First-principles data

Y-doped wurtzite Al₀.₆₇Sc₀.₃₃N with Y on 8.33% of cation sites, (0001) thin film, in-plane biaxial strain -1%, one Al₂₈Sc₁₆Y₄N₄₈ quasirandom supercell, homogeneous ferroelectric switching along the path through the planar h-BN-like configuration
functional: DFT-LDA
remark: not checked against measurements
activation barrier for ferroelectric switching: 237.1 meV per formula unit
end-point energy difference of the switching path (final minus initial) at fixed dopant arrangement: 5.2 meV per formula unit

wurtzite cadmium selenide (P6₃mc, hexagonal), substitutional H impurity at the Se site
functional: DD-RSH-CAM
remark: this method missed its lab check
upper limit of the stable charge-state range: 1 e
minimum stable charge q_min: 0.00 e

polar orthorhombic (Pca21) Hf0.5Zr0.5O2 with Y on 12.5% of the cation sites, Ce on 6.25% of the cation sites and compensating vacancies on 3.12% of the O sites, stress-free, one quasi-random Hf13Zr13Y4Ce2O62 cell, uniform polarization reversal with oxygen crossing the cation planes, through Pbcm
functional: r2SCAN meta-GGA
remark: not checked against measurements; the polar phase is strongly distorted; a more distorted form of the stress-free polar phase is lower
activation barrier for ferroelectric switching: 142.6 meV per formula unit
end-point energy difference of the switching path (final minus initial) at fixed dopant arrangement: 48.4 meV per formula unit
Ps along c (ΔP/2): 75.1 μC/cm2

bare CoSi2(111), ending in a Si-Co-Si trilayer, surface Co atom (bonded to 7 Si, and to Si of the adsorbate; 0.5 Å below the adsorbate-free surface's top heavy atom; one of 2 alike) beside reacted trisilylamine (split into H7NSi3 (on Co and Si), H (on Co) and H (on Co and Si)), coverage 0.91 per nm²
functional: RPBE ΔSCF on r2SCAN+rVV10 geometries
remark: its lab check passed, but had no case like this; other products may be lower
Co 2p3/2 relative binding energy (substrate line set to zero): 0.30 eV